Mn at the Σ11 (332)[1-10] symmetric tilt grain boundary in bcc Mo, substituting for Mo 1.9 Å from the boundary plane, one solute atom per 0.93 nm² by r2SCAN meta-GGA (remark: this method missed its lab check) => segregation energy relative to a substitutional site in bulk Mo (negative = favorable segregation) -0.25 eV
indium at the coincidence-lattice interface of molybdenum (110) with the titanium-terminated (111) face of TiN, on the most open Mo position, 1 solute per 0.98 nm², 14:13 surface-cell ratio, 0.8° in-plane rotation, TiN under 0.2% and -2.7% strain by r2SCAN meta-GGA (remark: not checked against measurements; an idealized interface, with no sites tried inside the TiN) => segregation energy relative to a substitutional site in bulk Mo (negative = favorable segregation) -0.55 eV
Ge-segregated Mo(110)/Ru(0001) coincidence interface, solute coverage 1 atom per 1.05 nm², 15:16 coincidence cell, 24.7° rotation, Ru strained 3% and 0.9% by r2SCAN meta-GGA (remark: not checked against measurements; an idealized interface, with no sites tried inside the Ru) => min E_seg vs. substitutional solute in bulk Mo (E_seg < 0: segregation favored) -0.60 eV
Ag at the coincidence interface of Mo(110) with N-terminated wurtzite AlN(000-1), substituting on the most compressed Mo site, one solute atom per 0.84 nm², matched at 6:5 surface cells, rotated by 19.5°, AlN strained by 1.4% and -0.6% by r2SCAN meta-GGA (remark: not checked against measurements; an idealized interface, with no sites tried inside the AlN) => segregation energy relative to a substitutional site in bulk Mo (negative = favorable segregation) -1.02 eV
Sb at the Mo(110)/β-Si3N4(0001) coincidence interface, solute replacing Mo, d = 1.1 Å from the interface plane, solute density 1/1.05 nm⁻², coincidence cell 15:2, twist 19.5°, ε(Si3N4) = 3.6%, 1.5% by r2SCAN meta-GGA (remark: not checked against measurements; an idealized interface, with no sites tried inside the Si3N4) => segregation energy relative to a substitutional site in bulk Mo (negative = favorable segregation) -0.31 eV
Fe segregant at the O-terminated Mo(110)/SiO2(0001) coincidence interface (SiO2 as α-quartz), on the most open Mo position, 1 solute per 1.19 nm², 17:6 surface-cell ratio, 4.7° in-plane rotation, SiO2 under -0.9% and -4.3% strain by r2SCAN meta-GGA (remark: not checked against measurements; an idealized interface, with no sites tried inside the SiO2; the partner has distorted) => segregation energy relative to a substitutional site in bulk Mo (negative = favorable segregation) 0.11 eV
Ru-segregated Mo(110)/Ti(0001) coincidence interface, solute coverage 1 atom per 1.05 nm², 15:14 coincidence cell, 0.4° rotation, Ti strained 1.4% and -0.6% by r2SCAN meta-GGA (remark: not checked against measurements; an idealized interface, with no sites tried inside the Ti; the partner has distorted; may depend strongly on the coverage) => min E_seg vs. substitutional solute in bulk Mo (E_seg < 0: segregation favored) -2.52 eV
indium segregated at the Mo(110)∥Si-terminated 3C-SiC(111) coincidence interface, most compressed Mo site, solute density 1/0.84 nm⁻², coincidence cell 6:5, twist 19.5°, ε(SiC) = 2.3%, 0.2% by r2SCAN meta-GGA (remark: not checked against measurements; an idealized interface, with no sites tried inside the SiC) => segregation energy relative to a substitutional site in bulk Mo (negative = favorable segregation) 0.01 eV